compound	space group	case	theory	D(E) averaged from about 0.4 eV below to about 0.4 eV above E$_F$ [states/eV per atom]
Pd-Au-In compound PdAu$_4$In$_2$	Cmmm, No. 65	$\mathrm{Cd_{In}}$ defect, 1 out of 8	HSE12s	0.301
Lu-Sn compound Lu$_5$Sn$_3$	P6$_3$/mcm, No. 193	-	LDA	0.572